First-principles data

trigonal Y2ScAg3S6 (space group No. 157) by r²SCANh (remark: doubtful: it includes the strain energy of another functional's geometry) -> mixing energy relative to YAgS2 and ScAgS2 in the P3m1 structure 6.935 meV per atom
monoclinic Li4NbFe3O12 (space group No. 3), neutral iron antisite on the lithium site (site 4 of 4), 40-atom cell by hybrid DFT (HSE06) (remark: not the ground state) -> calculated largest gap near EF 0.601 eV, calculated ε(lowest unoccupied) − ε(highest occupied) 0.601 eV, total spin moment ms of the cell 23 μB, maximum local spin moment 4.074 μB
trigonal GaAl3P3As (space group No. 156), (11-20) facet, 3.9 Å film by hybrid DFT (HSE06) -> surface energy per unit area 0.68 J/m²
La2Ni2SbP (space group P-6m2), Pt substituting for Ni (next to 3 Sb), 1 in 8 by WC (remark: doubtful: it includes the strain energy of another functional's geometry) -> energy of substitution -0.48 eV
PdZrWSe6, antimony incorporated on the selenium sublattice (site 4 of 6) in a sheet, 1 in 18 by r²SCAN+SOC -> density of states within about 0.4 eV of the Fermi energy 0.267 states/eV per atom
trigonal YbCd2Sb2 (space group No. 164), neutral interstitial helium, 30-atom cell, from the pure elements by PET-OMat-S (machine-learned potential) (remark: doubtful: it relaxed to a cell whose proportions differ from the given one's by over 8%) -> energy of formation 0.14 eV
c-BN, carbon incorporated on the nitrogen sublattice, 1 in 27 by BLYP (remark: doubtful: the moment doesn't fit the electron count, so bands are partly filled on this k-mesh) -> total spin moment ms of the cell 0.770 μB, maximum local spin moment 0.110 μB
monoclinic Ba2GaSnAs (space group No. 11) by PET-MAD-S 1.6 (machine-learned potential) -> E_f -0.94 eV/atom
orthorhombic NaC (space group No. 71) by HSE12 -> calculated energy gap 5.20 eV
tetragonal Rh5AgIn4 (space group No. 123) by DFT (PBEsol) -> bulk modulus B 174 GPa
cubic TaV3Mo2Os2 (space group No. 224) by DFT (PBEsol) -> V/N 14.3 Å³ per atom
orthorhombic Ga3AlP2As2 (space group No. 42) by hybrid DFT (HSE06) -> calculated largest gap near EF 1.905 eV, calculated ε(lowest unoccupied) − ε(highest occupied) 1.905 eV